Simulation summary

HSE06 on r²SCAN geometries gives a Ga atom (bonded to 4 O at 1.80 to 1.92 Å) in InGaZnO4 in the amorphous phase (quenched sample no. 2, free of defects) (remark: such values missed their lab check; a learned potential made the glass) a C_Q(⁷¹Ga) of 21.8 MHz.